Crystal; Symmetry; Functional; Result
Pd8Bi2Te (palladium bismuth telluride); C2/m; r2SCAN; total DOS at the Fermi energy calculated with SOC 0.38 per eV per atom
intermetallic Ba4Hg3Tl; I4/mmm; r2SCAN; "ε_2 at 3 eV excluding the intraband (Drude) term 3.0; ε_2 at 5 eV excluding the intraband (Drude) term 3.5"
Mn7GaN2 (manganese gallium nitride); P4/mmm; r2SCAN; "ħω_p (intraband, unscreened) 2.75 eV; minimum principal-axis bare plasma energy ħω_p,min 2.03 eV; total solar absorptance of an opaque surface 51 %; daylight transmission at 10 nm thickness 30 %; mean imaginary dielectric constant ε₂ due to interband transitions at wavelengths of 800 to 2500 nm 25"
intermetallic V2Pt9Ag; P4/mmm; r2SCAN + spin-orbit coupling; "orbital moment of V for c-axis magnetisation 0.063 μB; orbital magnetic moment of vanadium with spins along the a axis 0.053 μB"
Ca4BiSbO; I4mm; r2SCAN+rVV10; "m_h (∥ ab) 0.28 m_e; hole effective mass along the c axis 0.84 m_e"
Ra2CuCl6 (radium copper chloride); P2_1/c; r2SCAN+U+rVV10; net magnetic moment μ 0.11 μB per atom
Sr2SiTe2Se2; P2_1/m; r2SCAN+rVV10; "electron density-of-states effective mass 0.68 m_e; effective density of states for electrons at room temperature 1.4e+19 cm^-3; spacing of the two lowest CBs 0.25 eV; hole mass 0.52 m_e; m*_DOS,h 0.56 m_e; hole effective density of states (Nv) at room temperature 1.1e+19 cm^-3"
Ba4Y3F17 (barium yttrium fluoride); P1; r2SCAN; calculated E_gap 7.55 eV